First-principles data

compound  space group  case  method  remark  result
SiO2 on Si0.5Ge0.5(001) coherently strained to Si  -  Si dangling bond (backed by two Si and one Ge, a model of the Pb1 centre) near the interface, 1.0 Å into the Si0.5Ge0.5 from interface 1, total charge 0, reaction: Si• + HF → Si-F + H  r²SCAN+rVV10 + transition-state theory with a kT/h prefactor  one path at one site in one model; a route with other bond changes is lower; the released atom ends up bonded, not free; not checked against measurements  decadic logarithm of the forward rate constant in 1/s, corrected for zero-point energy, at 125 °C -6.4; decadic logarithm of the forward rate constant in 1/s, corrected for zero-point energy, at 400 °C 1.7; log10(k_reverse [s⁻¹]) at 125 °C, incl. ZPE -5.0; log10(k_reverse [s⁻¹]) at 400 °C, incl. ZPE 2.6
AlN  -  defect pair of magnesium incorporated on the aluminum sublattice and silicon incorporated on the aluminum sublattice, charge +1, spin 1/2, about C1 symmetry, nucleus: Al with 4 N at 1.89 to 1.90 Å, 2.87 Å from the atom with the most spin  PBEsol on HSE06 geometries  -  spin-up minus spin-down electron count in the atom's Voronoi cell -0.002 electrons
fluorinated bixbyite Y2O3(111) with a bridging fluorine density of 3.1 × 10¹⁴ cm⁻²  -  O atom (in ClMoO2; bonded to Mo) of reacted MoO2Cl2 (split into ClMoO2 (on O and Y) and Cl (on Y)), at a coverage of 0.52/nm²  PBEsol ΔSCF on r²SCAN+rVV10 geometries  not checked against measurements; other products may be lower; less sure, as electrons probably drifted into a level that the hole pulls down  ΔBE(O 1s) vs. O bonded to Mo in MoO2Cl2(g) -2.14 eV
(010) β-Ga2O3 hydroxylated to 5.8 bridging and 5.8 terminal OH/nm²  -  surface O atom (bonded to Ga, and to Ta of the adsorbate; accepting an H bond from O; 0.4 Å below the adsorbate-free surface's top heavy atom) beside the adsorbed product of the step O-H* + Ta(NMe2)5 → O-Ta(NMe2)4* + HNMe2, at a coverage of 0.73/nm²  r²SCAN ΔSCF on r²SCAN+rVV10 geometries  its lab check passed, but had no case like this; the product may have lower forms  EB(O 1s) (adsorbate-free surface E_vac = 0, calibrated to one experimental line) 534.73 eV; O 1s CLS relative to the substrate component -1.01 eV; initial-state term of ΔEB(O 1s) relative to the substrate line -0.75 eV; final-state contribution to the O 1s core-level shift relative to the substrate peak -0.26 eV
rutile SnO2  -  indium incorporated on the tin sublattice, charge 0, spin 1/2, about Cs symmetry, nucleus: O with 2 Sn at 2.15 to 2.17 Å and 1 In at 2.29 Å, with the most spin  PBEsol on HSE06 geometries  -  ¹⁷O isotropic hyperfine coupling constant -15.1 MHz; anisotropic ¹⁷O hyperfine coupling constant b (A∥ = a + 2b) -58.7 MHz; electric quadrupole interaction constant eQV_zz/h of O-17 -2.25 MHz; spin-up minus spin-down electron count in the atom's Voronoi cell 0.413 electrons
ZrSiO4  I41/amd  P on Si's site next to interstitial H, in its lowest form at each charge  r²SCAN  not checked against measurements  Ω_rel at q = 0 0.2 Å^3; slope of the defect formation energy versus biaxial strain in the (001) plane (tensile positive) for charge state 0 11 meV/%; dE_f/dε for uniaxial stress ∥ [100] (ε > 0 in tension, q = 0, min. over orientations) -3 meV/%; maximum ∂E_form/∂ε over orientations, uniaxial tension along [100] with lateral relaxation, charge state 0 13 meV/%
bare Si0.5Ge0.5(100) in the p(2×2) buckled-dimer reconstruction  -  W atom (in F5W; bonded to 5 F, and to 2 Ge of the surface) of reacted WF6 (split into F5W (on Ge and Si) and F (on Si)), at a coverage of 0.82/nm²  r²SCAN+rVV10  one random arrangement of the alloy; other products may be lower  d_min(W–F) 1.85 Å; maximum W–F bond length 2.23 Å; shortest W–Ge bond length to the surface 2.59 Å; max. W-Ge bond length (adsorbate-substrate) 2.91 Å; z coordinate relative to the highest non-hydrogen atom of the slab without adsorbate 1.2 Å
interstitial oxygen in amorphous gallium zinc oxide (Ga:Zn = 1:5)  -  at a site where it relaxes in charge state 0 to a peroxide ion, with O–Zn bonds of 1.93 and 2.08 Å on one O and 1.94 and 1.98 Å on the other  r²SCAN  a learned potential made the glass; not checked against measurements, and a related check on crystals missed; a single hole may be bound too weakly; one site in one model; includes a lasting rearrangement of the glass; a lower form of another sort isn't counted; the holes would rather be in the valence band  transition level ε(−/2−) measured from the VBM -0.27 eV
4H-SiC  P63mc  defect pair of gallium incorporated on the silicon sublattice and titanium incorporated on the silicon sublattice, 4H polytype, charge 0, spin 1/2, on the hexagonal site of Si and the quasi-cubic site of Si, about Cs symmetry, nucleus: Ga with 4 C at 1.98 to 2.05 Å, part of the defect, 2.02 Å from the atom with the most spin  r²SCAN on HSE06 geometries  probably depends on the cell's size; the isotropic part lacks core polarization; in a test radical the isotropic part was over 25% off the all-electron value  isotropic hyperfine parameter a(⁶⁹Ga) -80.1 MHz; axial hyperfine coupling constant b of ⁶⁹Ga (with A∥ = a + 2b) 17.9 MHz
O adatom on Ru(0001) precovered with 11.8 F atoms per nm²  -  periodic surface cell of 1.02 square nanometres  rev-vdW-DF2  -  d_min(O–Ru), adsorbate O to surface Ru 1.96 Å
In-Ga-Zn oxide (amorphous, 2:3:1 metal atomic ratio)  -  Zn atom (bonded to 5 O; 2.76 Å from the defect) at an O vacancy holding two H (charge +2; as one H on metal and a hydroxyl; the missing O was bonded to 1 In and 2 Ga; nearest metals Ga at 1.9 Å, In at 2.1 Å, Ga at 2.5 Å, In at 3.1 Å and Ga at 3.5 Å)  HSE06 on r²SCAN geometries  such values missed their lab check; a learned potential made the glass; the sign means little, as η is near 1  ⁶⁷Zn quadrupole coupling constant (C_Q) 16.9 MHz
gas-phase ligand exchange Ru(CH3)Cp(CO)2 + SiH3N(CH3)2 → Ru(N(CH3)2)Cp(CO)2 + SiH3CH3  -  -  transition-state theory with Eckart tunneling on ωB97M-V//ωB97X-D3(BJ)  not checked against measurements  log₁₀[k∞(100 °C)/(cm³ molec⁻¹ s⁻¹)] -51.4; log₁₀[k∞(200 °C)/(cm³ molec⁻¹ s⁻¹)] -44.1; log₁₀[k∞(300 °C)/(cm³ molec⁻¹ s⁻¹)] -39.3; log₁₀[k∞(400 °C)/(cm³ molec⁻¹ s⁻¹)] -35.8
S on Si's site with added H near the SiO2/Si(001) interface, model 3  -  3.7 angstroms inside the silicon from interface 1  HISS  one site in one model; not checked against measurements  passivation energy E_pass vs. molecular H2 (EF = Ev + Eg/2 of Si, exothermic if negative) -0.73 eV
Ti2N  P42/mnm  potassium diffusion via vacancies, substitutional on the Ti site, paired with V_Ti  RPBE on r²SCAN geometries  the same calculation in r2SCAN missed its lab check  activation energy of diffusion at a fixed vacancy concentration 1.54 eV
elementary step Si2Cl6* → SiCl2SiCl3* + Cl* on the Si-terminated (111) surface of CoSi2 at a preadsorbed Si coverage of 16.1 nm⁻²  -  periodic surface cell of 1.12 square nanometres  harmonic transition-state theory on optB88-vdW//rev-vdW-DF2  the same calculation in rev-vdW-DF2 missed its lab check on clean surfaces' barriers; may be too fast, as any rise to the separated fragments isn't counted  200 °C forward rate constant, log10(k/s⁻¹) 4.3; 300 °C forward rate constant, log10(k/s⁻¹) 5.7; 400 °C forward rate constant, log10(k/s⁻¹) 6.6; log10 of the reactive uptake coefficient per gas-surface collision at T = 300 °C -6.3
O migration (inward) at ScSi(010) (Sc termination)  -  with c < a < b, 5.2 oxygen atoms per square nanometre adsorbed (3 per cell), the most weakly bound one diffusing in from its most stable surface site to its most stable site up to 2.15 Å deep, the others staying on the surface  r²SCAN+rVV10 + harmonic transition-state theory on rescaled rev-vdW-DF2 geometries and vibrations  not checked against measurements  common logarithm of the first-order rate constant (s⁻¹) at 200 °C 2.5; common logarithm of the first-order rate constant (s⁻¹) at 300 °C 4.3; common logarithm of the first-order rate constant (s⁻¹) at 400 °C 5.6
α-quartz SiO2  P3221  defect pair of carbon incorporated on the silicon sublattice and an interstitial sodium atom, ground-state configuration in each charge state  HSE06  the pair may not be bound; energies and stresses disagree on it; not checked against measurements  dε(+2/+1)/dP, referenced to the VBM -156 meV/GPa; d[EC − ε(+2/+1)]/dP 261 meV/GPa
interstitial O near the interface of amorphous Al2O3 on amorphous InGa3Zn2O8  -  5.8 Å into the amorphous InGa3Zn2O8 from interface 1, bonded to 1 O at charge +2, bonded to 1 Ga + 2 In + 1 Zn at charge -2  HSE06  one site in one model; a metastable level; the glass itself may hold the carrier; the defect moves or rebonds away from this site; its depth differs with its charge; this method missed its lab check; includes rebonding  mass-weighted structural difference between the equilibrium geometries in charge states 0 and -1 15.6 amu^½ Å
In-Ga-Zn oxide (amorphous, 1:4:1 metal atomic ratio)  -  O atom (bonded to 4 Ga; 3.67 Å from the defect) at interstitial H (charge -1; as a hydroxyl; nearest metals Zn at 2.3 Å, Ga at 2.3 Å, In at 2.5 Å, Ga at 2.8 Å and Ga at 3.0 Å)  LAK on r²SCAN geometries  such values missed their lab check; a learned potential made the glass; metals trap two of the electrons, and in HSE06 such forms are almost never as stable as charge +1  C_Q(¹⁷O) 1.95 MHz
Nb on W's site in amorphous W4N  -  mean over sites  PBEsol on r²SCAN geometries  not checked against measurements; a learned potential made the glass; sites were chosen for an easy hop of the host's atom  migration barrier into a neighboring W vacancy 0.44 eV
monoclinic HfO2  -  defect pair of indium incorporated on the hafnium sublattice and nitrogen incorporated on the oxygen sublattice, ground-state configuration in each charge state  r²SCAN  the supercell may bias an open shell's anisotropy; not checked against measurements  P_min (q = +3, EF at VBM), lowest principal value of the elastic dipole tensor Pij (P > 0 for expansion) 5.8 eV; elastic dipole P_mid (intermediate eigenvalue, positive for outward expansion of the crystal), charge +3, EF = VBM 13.2 eV; maximum eigenvalue of the elastic dipole tensor Pij for q = +3 and EF = E_VBM (positive = expansive) 17.0 eV
first transition state in the aqueous cleavage of the Si-N bond of Si(OSiH3)(NH2)2-NHSiH3 (a cluster model of silicon oxynitride) by two HF  -  3 further explicit waters, etchant at 1 mol/L, its parts already together, associative path; at this point: Si-F forms  B3LYP-D4/C-PCM  -  d(Si–N) for the bond to the leaving group 1.700 Å; abs(ν_imag) 93 1/cm; bond-forming Si–F distance 2.409 Å; angle θ between the incipient bond and the bond to the leaving group (LG) 80 °
Cd(C4H4O6)(H2O)5(aq) = Cd(C4H4O6)(OH)(H2O)2⁻ + 2 H2O + H⁺  -  ligand, in any protonation state: L-tartrate  PBE0-D3(BJ)/SMD//B3LYP-D4 with no outer waters and a literature proton hydration energy  the same calculation in ωB97M-V/SMD missed its lab check; the method's mean absolute error on like measurements is 4.1 log units  −log Ka at 25 °C 10.6
a free-standing (010) film of 6 cation layers cut from polar orthorhombic (Pca21) Hf0.5Zr0.5O2  -  polar axis c, Hf and Zr in alternate planes, 2×1 cell, bare, doped with 2 Y for Hf and 1 O vacancy per 53 Å² cell, dopants in the outermost cation layer  r²SCAN+rVV10  this method missed its lab check; includes a rearrangement of a face with the dopants in the middle  E_seg (vs. film center, negative = favorable) -0.014 eV per Y